Simulation summary

compound; method; remark; result
formation of cyclo[CH2CH2CH2CH2CH2CH]* and H* from cyclo[CH2CH2CH2CH2CH2CH2]* on the Ru(10-11) facet; r²SCAN+rVV10//rev-vdW-DF2; the same calculation in rev-vdW-DF2 missed its lab check; "forward activation barrier from the adsorbed reactant 0.56 eV; transition-state level on the energy profile, with the gas-phase reactant as zero -0.34 eV"
dissociation of adsorbed SiH2Cl into adsorbed SiHCl and H on Mo(111); optB88-vdW//rev-vdW-DF2; "the same calculation in rev-vdW-DF2 missed its lab check; only an estimate, as no saddle converged; a reactant or product has no intact minimum; further bonds break past the saddle"; forward activation barrier from the adsorbed reactant 0.23 eV